Formula; Symmetry; Case; Functional; Result
La2SbSe; P4/mmm; -; optPBE-vdW; "basal-plane resistivity scaling figure of merit (ρ0λ) 22.91 10⁻¹⁶ Ω m²; (ρλ)_c 21.89 10⁻¹⁶ Ω m²"
intermetallic Zn2AuCu; P4/mmm; -; PBEsol; "basal-plane resistivity scaling figure of merit (ρ0λ) 8.225 10⁻¹⁶ Ω m²; (ρλ)_c 8.493 10⁻¹⁶ Ω m²"
intermetallic Zr2MoMg; P4/mmm; -; PBEsol; "basal-plane resistivity scaling figure of merit (ρ0λ) 10.35 10⁻¹⁶ Ω m²; (ρλ)_c 14.97 10⁻¹⁶ Ω m²"
intermetallic InZr2Ti; P4/mmm; -; r²SCAN; "basal-plane resistivity scaling figure of merit (ρ0λ) 10.66 10⁻¹⁶ Ω m²; (ρλ)_c 16.33 10⁻¹⁶ Ω m²"
intermetallic MgLaZnIn2; I-4m2; -; PBEsol; "basal-plane resistivity scaling figure of merit (ρ0λ) 23.33 10⁻¹⁶ Ω m²; (ρλ)_c 32.01 10⁻¹⁶ Ω m²; Poisson's ratio (Voigt–Reuss–Hill average) 0.267; aggregate compressional wave velocity VP 4.015 km/s; polycrystalline transverse sound velocity 2.263 km/s; θD^el 259.8 K"
TiIrGeSi; P4mm; on the lattice of RuIrGeSi; PBEsol; "basal-plane resistivity scaling figure of merit (ρ0λ) 11.60 10⁻¹⁶ Ω m²; (ρλ)_c 13.58 10⁻¹⁶ Ω m²"
intermetallic SrIrZnGa; R3m; -; PBEsol; "basal-plane resistivity scaling figure of merit (ρ0λ) 11.88 10⁻¹⁶ Ω m²; Poisson's ratio (Voigt–Reuss–Hill average) 0.346; aggregate compressional wave velocity VP 3.601 km/s; polycrystalline transverse sound velocity 1.747 km/s; θD^el 208.6 K"
magnesium germanide MgGe2; R-3m; -; PBEsol; "basal-plane resistivity scaling figure of merit (ρ0λ) 23.25 10⁻¹⁶ Ω m²; (ρλ)_c 12.10 10⁻¹⁶ Ω m²"
intermetallic PtAu; P6_3/mmc; -; r²SCAN; "basal-plane resistivity scaling figure of merit (ρ0λ) 7.321 10⁻¹⁶ Ω m²; (ρλ)_c 12.53 10⁻¹⁶ Ω m²"
intermetallic WNi2Al3; P4/mmm; -; PBEsol; "basal-plane resistivity scaling figure of merit (ρ0λ) 13.66 10⁻¹⁶ Ω m²; (ρλ)_c 15.14 10⁻¹⁶ Ω m²; Poisson's ratio (Voigt–Reuss–Hill average) 0.300; aggregate compressional wave velocity VP 6.050 km/s; polycrystalline transverse sound velocity 3.233 km/s; θD^el 459.3 K"
CaPdTe; P-6m2; -; r²SCAN; "basal-plane resistivity scaling figure of merit (ρ0λ) 75.69 10⁻¹⁶ Ω m²; (ρλ)_c 59.33 10⁻¹⁶ Ω m²"
ZrAu; P4/mmm; on the lattice of TiAu; PBEsol; "basal-plane resistivity scaling figure of merit (ρ0λ) 5.324 10⁻¹⁶ Ω m²; (ρλ)_c 7.383 10⁻¹⁶ Ω m²"
calcium scandium selenide CaScSe2; P4/mmm; -; r²SCAN; "basal-plane resistivity scaling figure of merit (ρ0λ) 17.14 10⁻¹⁶ Ω m²; (ρλ)_c 18.81 10⁻¹⁶ Ω m²"
yttrium zirconium carbide YZrC2; P4/mmm; constrained to the YZrN2 lattice; PBEsol; "basal-plane resistivity scaling figure of merit (ρ0λ) 9.311 10⁻¹⁶ Ω m²; (ρλ)_c 9.442 10⁻¹⁶ Ω m²"
intermetallic AuPd; P-6m2; -; LDA; "basal-plane resistivity scaling figure of merit (ρ0λ) 7.111 10⁻¹⁶ Ω m²; (ρλ)_c 15.86 10⁻¹⁶ Ω m²"
IrPt; R-3m; on the lattice of IrRh; PBEsol; "basal-plane resistivity scaling figure of merit (ρ0λ) 4.205 10⁻¹⁶ Ω m²; (ρλ)_c 3.745 10⁻¹⁶ Ω m²"
MoPdGa; P-6m2; -; PBEsol; "basal-plane resistivity scaling figure of merit (ρ0λ) 9.024 10⁻¹⁶ Ω m²; (ρλ)_c 6.232 10⁻¹⁶ Ω m²"
intermetallic TiCu2Pt; P4mm; -; r²SCAN; "basal-plane resistivity scaling figure of merit (ρ0λ) 8.473 10⁻¹⁶ Ω m²; (ρλ)_c 13.60 10⁻¹⁶ Ω m²"
RhAg; P-3m1; on the lattice of RhPd; r²SCAN; "basal-plane resistivity scaling figure of merit (ρ0λ) 6.936 10⁻¹⁶ Ω m²; (ρλ)_c 11.34 10⁻¹⁶ Ω m²"
intermetallic IrPd; R-3m; -; PBEsol; "basal-plane resistivity scaling figure of merit (ρ0λ) 4.739 10⁻¹⁶ Ω m²; (ρλ)_c 4.244 10⁻¹⁶ Ω m²"
YRh2NiB; P4/mmm; -; PBEsol; "basal-plane resistivity scaling figure of merit (ρ0λ) 68.28 10⁻¹⁶ Ω m²; (ρλ)_c 130.5 10⁻¹⁶ Ω m²; Poisson's ratio (Voigt–Reuss–Hill average) 0.304; aggregate compressional wave velocity VP 5.872 km/s; polycrystalline transverse sound velocity 3.115 km/s; θD^el 433.7 K"
intermetallic CuAl3; P-3m1; -; PBEsol; "basal-plane resistivity scaling figure of merit (ρ0λ) 7.652 10⁻¹⁶ Ω m²; (ρλ)_c 6.816 10⁻¹⁶ Ω m²"
intermetallic Sc2HfPd; P4/mmm; constrained to the Sc2HfCu lattice; PBEsol; "basal-plane resistivity scaling figure of merit (ρ0λ) 8.417 10⁻¹⁶ Ω m²; (ρλ)_c 12.29 10⁻¹⁶ Ω m²"
intermetallic TiAgZnCd; P4mm; constrained to the TiAgZnIn lattice; PBEsol; "basal-plane resistivity scaling figure of merit (ρ0λ) 9.531 10⁻¹⁶ Ω m²; (ρλ)_c 12.96 10⁻¹⁶ Ω m²"